Q: What does r2SCAN+rVV10 give for face-centered cubic Au(111) covered by Cu3Au-type VIr3(110)?
A: The ideal work of separation (W_sep) is 3.26 J m⁻², the shortest nearest-neighbor distance across the interface is 2.63 Å and the contact potential difference Φ(film) − Φ(substrate) is -0.427 eV.

Q: What does r2SCAN+rVV10 give for half-Heusler TmNiSb(110) covered by orthorhombic Zn2SnO4(100) [spinel (110)]?
A: The ideal work of separation (W_sep) is 2.08 J m⁻², the shortest nearest-neighbor distance across the interface is 1.95 Å and the interfacial dipole energy is 0.603 eV.

Q: What does r2SCAN+rVV10 give for cubic LaTe(100) covered by hexagonal YSi2(10-10)?
A: The ideal work of separation (W_sep) is 1.26 J m⁻², the shortest nearest-neighbor distance across the interface is 2.88 Å and the contact potential difference Φ(film) − Φ(substrate) is 1.78 eV.

Q: What does r2SCAN+rVV10 give for cubic GaSb(110) covered by monoclinic Bi2In4S9(001)?
A: The ideal work of separation (W_sep) is 0.709 J m⁻², the shortest nearest-neighbor distance across the interface is 2.36 Å and the interfacial dipole energy is -0.352 eV.

Q: What does r2SCAN+rVV10 give for P63/m Nb3Te4(10-10) on Pm-3m LiTl(100)?
A: The ideal work of separation (W_sep) is 1.10 J m⁻², the shortest nearest-neighbor distance across the interface is 2.60 Å and the contact potential difference Φ(film) − Φ(substrate) is 0.893 eV.

Task: estimate the r2SCAN+rVV10 result for hexagonal LaSeF(10-10) covered by monoclinic Y2Si2O7(110).
Answer: ideal work of separation (W_sep) 0.845 J m⁻², shortest nearest-neighbor distance across the interface 2.18 Å and interfacial dipole energy -0.0428 eV

Task: estimate the r2SCAN+rVV10 result for orthorhombic Sb2S3(100) covered by 3C-Ag(100) (remark: this method failed a lab check: work of separation).
Answer: ideal work of separation (W_sep) 0.670 J m⁻²

Task: estimate the r2SCAN+rVV10 result for Pnma NiGe(101) on C2/m As2Te3(100) (remark: this method failed a lab check: work of separation).
Answer: ideal work of separation (W_sep) 0.808 J m⁻²

Task: estimate the r2SCAN+rVV10 result for I41/a SrZnF4(001) on F-43m ZnS(100).
Answer: ideal work of separation (W_sep) 0.974 J m⁻², shortest nearest-neighbor distance across the interface 2.09 Å and interfacial dipole energy -0.939 eV

Q: What does r2SCAN+rVV10 give for post-perovskite CaPtO3(010) covered by cubic Ar(111), lattice match 2?
A: The ideal work of separation (W_sep) is 0.295 J m⁻², the shortest nearest-neighbor distance across the interface is 3.16 Å and the interfacial dipole energy is -0.415 eV.

Q: What does r2SCAN+rVV10 give for InSe(0001) [P-6m2] covered by γ-Ca2GeO4(101)?
A: The ideal work of separation (W_sep) is 0.308 J m⁻², the shortest nearest-neighbor distance across the interface is 3.02 Å and the interfacial dipole energy is -0.441 eV.

Task: estimate the r2SCAN+rVV10 result for tetragonal BaTiO3(100) covered by monoclinic XeF3(010).
Answer: ideal work of separation (W_sep) 0.960 J m⁻², shortest nearest-neighbor distance across the interface 1.82 Å and interfacial dipole energy 0.170 eV

Q: What does r2SCAN+rVV10 give for cubic YMg(100) covered by cubic YB12(100)?
A: The ideal work of separation (W_sep) is 3.70 J m⁻², the shortest nearest-neighbor distance across the interface is 2.46 Å and the contact potential difference Φ(film) − Φ(substrate) is 2.24 eV.

Q: What does r2SCAN+rVV10 give for Fm-3m LiF(100) on C2/m Gd3BiO3(20-1), fit 2?
A: The ideal work of separation (W_sep) is 0.358 J m⁻², the shortest nearest-neighbor distance across the interface is 2.29 Å and the interfacial dipole energy is -3.23 eV.

Task: estimate the r2SCAN+rVV10 result for tetragonal Ba2HfS4(101) covered by monoclinic ZrO2(110).
Answer: ideal work of separation (W_sep) 1.43 J m⁻², shortest nearest-neighbor distance across the interface 1.97 Å and interfacial dipole energy 0.367 eV

Q: What does r2SCAN+rVV10 give for Fm-3m CsH(100) on I-42d CuGaS2(110)?
A: The ideal work of separation (W_sep) is 0.497 J m⁻², the shortest nearest-neighbor distance across the interface is 1.58 Å and the interfacial dipole energy is -1.49 eV.